Simulation summary

compound & system & method & remark & result \\
\hline
non-crystalline SiO2 carrying 4.1 OH per nm² of surface & C atom (in a molecule with no bond to the surface; bonded to 3 H and Ga; C-Ga 1.96 Å) of intact adsorbed GaMe3, surface concentration Γ = 0.69 nm⁻² & HSE06 ΔSCF on r2SCAN+rVV10 geometries & its lab check passed, but had no case like this; one small patch, and a learned potential made the glass; the surface is metastable, as it has a lower form & core-level C 1s binding energy (from the vacuum level of the adsorbate-free surface, calibrated to one measured line) 288.78 eV \\
clean (0001) surface of ruthenium & C atom (in C2H6N; bonded to 3 H and N; C-N 1.45 Å) of the adsorbed product of the step Ta(NMe2)5 → Ta(NMe2)4* + NMe2*, surface concentration Γ = 0.99 nm⁻² & RPBE ΔSCF on r2SCAN+rVV10 geometries & its lab check passed, but had no case like this; the product may have lower forms & core-level C 1s binding energy (from the Fermi level, calibrated to one measured line) 285.66 eV \\